First-principles data

## Mg3CdN (Pm-3m)
PBEsol results
near-Fermi-level density of states (DOS, window half-width ≈ 0.2 eV): 0.321 states/eV per atom

## ordered Ta0.6Nb0.4Ru (P4/mmm), biaxial ε∥ = -1%, (110) plane
LDA results
near-Fermi-level density of states (DOS, window half-width ≈ 0.2 eV): 1.011 states/eV per atom

## B1 YSe
PBEsol results
near-Fermi-level density of states (DOS, window half-width ≈ 0.2 eV): 0.492 states/eV per atom
average Fermi velocity: 8.541 10⁵ m/s
Drude ħω_p (rms average over x, y and z): 6.527 eV
mean ρ0 × λ over crystal directions: 10.52 10⁻¹⁶ Ω m²

## Pt3NiAl4 (R3), +1% biaxial strain parallel to (0001), zero out-of-plane strain
PBE results
near-Fermi-level density of states (DOS, window half-width ≈ 0.2 eV): 0.200 states/eV per atom